First-principles data

compound  symmetry  case  functional  remark  result
Au2 Pd2 V1  I4/mmm, no. 139  -  HSEsol  -  N(E) within ~0.4 eV of E_F 0.576 states/eV per atom
Fe3 Ir1  Fm-3m, no. 225  -  DFT (PBEsol)  -  N(E) within ~0.4 eV of E_F 0.784 states/eV per atom; spin polarization around the Fermi energy 1.04 %; maximum atom-resolved spin moment 2.760 μ_B
Cu1 Ta3  Pm-3n, no. 223  neutral tantalum-on-copper antisite, 32-site supercell  hybrid DFT (HSE06)  -  N(E) within ~0.4 eV of E_F 0.792 states/eV per atom
Ta (tantalum metal)  Im-3m, no. 229  substitutional yttrium atom, doped with 3.12% yttrium  MS-PBEl  -  N(E) within ~0.4 eV of E_F 1.305 states/eV per atom
YNi2Al2  I4/mmm  neutral Al interstitial, 30-atom cell  HSE12s  -  N(E) within ~0.4 eV of E_F 0.508 states/eV per atom
Ag1 Mg2 Sc3  P4/mmm, no. 123  lithium-for-silver substitution, doped with 11.1% lithium  DFT (PBEsol)  -  N(E) within ~0.4 eV of E_F 1.094 states/eV per atom
Ti4O5  I4/m  Ta substituting for Ti, 25% Ta  LAK  -  N(E) within ~0.4 eV of E_F 0.393 states/eV per atom
Co3 Mg1 Ti2  P4/mmm, no. 123  -  DFT (PBEsol)  -  N(E) within ~0.4 eV of E_F 0.729 states/eV per atom; spin polarization around the Fermi energy 11.02 %; maximum atom-resolved spin moment 0.454 μ_B
Ag3 Al2 Zn4  C2/m, no. 12  -  hybrid DFT (HSE06)  -  N(E) within ~0.4 eV of E_F 0.238 states/eV per atom
ordered Ta₀.₅Nb₀.₅Co₂  P-6m2, no. 187  neutral vacancy on the tantalum sublattice, 36-site supercell  r2SCAN+rVV10  -  N(E) within ~0.4 eV of E_F 1.134 states/eV per atom; spin polarization around the Fermi energy -18.97 %; M_tot per cell 40.17 μ_B; maximum atom-resolved spin moment 1.752 μ_B
Hf2VAuC  P4/mmm  neutral V vacancy, 30-atom cell  DFT (PBEsol)  -  N(E) within ~0.4 eV of E_F 0.639 states/eV per atom; spin polarization around the Fermi energy -0.33 %; M_tot per cell 4.661 μ_B; maximum atom-resolved spin moment 1.064 μ_B
TaW3S4Se4  Imm2  neutral Ta interstitial, 24-atom cell  rev-vdW-DF2  -  N(E) within ~0.4 eV of E_F 0.287 states/eV per atom
PdAu2Cu4Sn5  P3m1  neutral Pd-on-Sn antisite (site 5 of 5), 36-atom cell  DFT (LDA)  -  N(E) within ~0.4 eV of E_F 0.412 states/eV per atom
Al1 Pd3 Si4 Sr2  C222, no. 21  silver-for-palladium substitution (5-fold site), site fraction 1/9  DFT (r2SCAN)  -  N(E) within ~0.4 eV of E_F 0.357 states/eV per atom
Sc6CoAg2  Amm2  Zr substituting for Sc (site 2 of 4), 1 in 18  DFT (r2SCAN)  -  N(E) within ~0.4 eV of E_F 1.272 states/eV per atom
L12 Ni3Ge  Pm-3m  Sb substituting for Ni, 8.33% Sb  DFT (PBEsol)  -  N(E) within ~0.4 eV of E_F 0.709 states/eV per atom
Al2 Mo1 Rh3  P4/mmm, no. 123  -  DFT (PBEsol)  -  N(E) within ~0.4 eV of E_F 0.450 states/eV per atom
O1 Y3  P6₃22, no. 182  neutral native oxygen interstitial, 24-site supercell  hybrid DFT (HSE06)  -  N(E) within ~0.4 eV of E_F 0.849 states/eV per atom
Ca2 N3 P1 Sn1 Zr1  Pm, no. 6  -  DFT (r2SCAN)  -  N(E) within ~0.4 eV of E_F 0.040 states/eV per atom; energy relative to the composition-weighted average of Ca₂ZrSnN₄ and Ca₂ZrSnP₄ in their P2/m forms 177.6 meV/atom
ordered Sc₄.₅Al₁.₅N  P-3m1, no. 164  iron-for-aluminum substitution (site 2 of 2), site fraction 1/6  DFT (r2SCAN)  -  N(E) within ~0.4 eV of E_F 0.695 states/eV per atom; spin polarization around the Fermi energy -14.84 %; M_tot per cell 0.428 μ_B; maximum atom-resolved spin moment 3.120 μ_B
TaMo3S6Se2  P-6m2  P substituting for S (site 3 of 3), 1 in 18  MVS  -  N(E) within ~0.4 eV of E_F 0.261 states/eV per atom
Mg3 Si2  P4/mbm, no. 127  -  DFT (LDA)  -  N(E) within ~0.4 eV of E_F 0.296 states/eV per atom
C1 S3 Sc4  I4/mmm, no. 139  -  hybrid DFT (HSE06)  -  N(E) within ~0.4 eV of E_F 0.282 states/eV per atom; Voigt–Reuss–Hill shear modulus 83.26 GPa; E_Hill 200.6 GPa; C11 279.7 GPa; C12 39.16 GPa; C13 40.35 GPa
CsCl-type RhIn  -  -  LDA (VWN)  -  N(E) within ~0.4 eV of E_F 0.508 states/eV per atom
In3GaP2Sb2  Pm  Al substituting for In (site 1 of 3), 1 in 12  r2SCAN+rVV10+SOC  -  N(E) within ~0.4 eV of E_F 0.080 states/eV per atom
La3 Sb2 Sn1  Immm, no. 71  neutral tin-on-antimony antisite, 30-site supercell  DFT (r2SCAN)  -  N(E) within ~0.4 eV of E_F 0.631 states/eV per atom
Ag3 Cu4 Pt1  Pmm2, no. 25  -  LAK  -  N(E) within ~0.4 eV of E_F 0.246 states/eV per atom
Hf1 Mo1 Nb1 O6 V1  R3, no. 146  -  DFT (r2SCAN)  doubtful: the run may have ended in a false, metastable or unconverged electronic or spin state  N(E) within ~0.4 eV of E_F 0.512 states/eV per atom; spin polarization around the Fermi energy 33.61 %; maximum atom-resolved spin moment 2.398 μ_B
Al1 Ir2 Mg1  P4/mmm, no. 123  -  WC  -  N(E) within ~0.4 eV of E_F 0.401 states/eV per atom
CoPd3Si4  Pm  Ni substituting for Co, 1 in 4  r2SCAN+rVV10  -  N(E) within ~0.4 eV of E_F 0.255 states/eV per atom
Mg1 O6 W2  Pmn2₁, no. 31  calcium-for-magnesium substitution, site fraction 1/4  HISS  -  N(E) within ~0.4 eV of E_F 0.221 states/eV per atom
Ag2 Al1 Cu1 Se4  I-4, no. 82  neutral vacancy on the silver sublattice (site 1 of 2), 32-site supercell  DFT (LDA)  -  N(E) within ~0.4 eV of E_F 0.682 states/eV per atom